Computed values

[CCSD(T)//ωB97X-D3(BJ)] the gas-phase protolysis W(CH3)5(OH) + H2O → W(CH3)4(OH)2 + CH4 (remark: the same calculation in ωB97M-V missed its lab check on transition metals' reaction enthalpies): reaction enthalpy ΔH_r (298 K) = -124.6 kJ mol⁻¹
[PBE0-D3(BJ)//ωB97X-D3(BJ)] gas-phase abstraction from ReF6 by CH3 to form ReF5 and CH3F (remark: the same calculation in ωB97M-V missed its lab check on transition metals' reaction enthalpies; strong spin-orbit coupling is left out): reaction enthalpy ΔH_r (298 K) = -85.8 kJ mol⁻¹
[ωB97M-V//ωB97X-D3(BJ)] the gas-phase protolysis MoCl4 + HBr → MoBrCl3 + HCl (remark: this method missed its lab check on transition metals' reaction enthalpies): reaction enthalpy ΔH_r (298 K) = -5.9 kJ mol⁻¹, Gibbs free energy of the products relative to the reactants at 100 °C and 1 bar = -8.9 kJ mol⁻¹, Gibbs free energy of the products relative to the reactants at 200 °C and 1 bar = -9.6 kJ mol⁻¹, Gibbs free energy of the products relative to the reactants at 300 °C and 1 bar = -10.2 kJ mol⁻¹, Gibbs free energy of the products relative to the reactants at 400 °C and 1 bar = -10.8 kJ mol⁻¹
[PW6B95-D3(BJ)//ωB97X-D3(BJ)] gas-phase metathesis TaBr5 + Al(N(CH3)2)3 → Ta(N(CH3)2)Br4 + Al(N(CH3)2)2Br (remark: not checked against measurements): reaction enthalpy ΔH_r (298 K) = -77.6 kJ mol⁻¹
[ωB97M-V//ωB97X-D3(BJ)] gas-phase formation of Pt(NH2NH)(CH3)(CO)2 and CH4 from Pt(CH3)2(CO)2 and N2H4 by protonolysis (remark: this method missed its lab check on transition metals' reaction enthalpies): reaction enthalpy ΔH_r (298 K) = -21.1 kJ mol⁻¹, Gibbs free energy of the products relative to the reactants at 100 °C and 1 bar = -10.9 kJ mol⁻¹, Gibbs free energy of the products relative to the reactants at 200 °C and 1 bar = -8.2 kJ mol⁻¹, Gibbs free energy of the products relative to the reactants at 300 °C and 1 bar = -5.5 kJ mol⁻¹, Gibbs free energy of the products relative to the reactants at 400 °C and 1 bar = -2.8 kJ mol⁻¹
[CCSD(T)//ωB97X-D3(BJ)] formation of In(CH2)(CH3)2 and HBr from In(CH3)3 and a free Br atom via gas-phase abstraction: reaction enthalpy ΔH_r (298 K) = 52.0 kJ mol⁻¹
[PBE0-D3(BJ)//ωB97X-D3(BJ)] gas-phase formation of TiCl4 and HF from TiCl3F and HCl by protonolysis (remark: the same calculation in ωB97M-V missed its lab check on transition metals' reaction enthalpies): reaction enthalpy ΔH_r (298 K) = 20.5 kJ mol⁻¹
[PW6B95-D3(BJ)//ωB97X-D3(BJ)] the gas-phase protolysis Mo(OH)2Cl2 + H2O → Mo(OH)3Cl + HCl (remark: the same calculation in ωB97M-V missed its lab check on transition metals' reaction enthalpies): reaction enthalpy ΔH_r (298 K) = 30.2 kJ mol⁻¹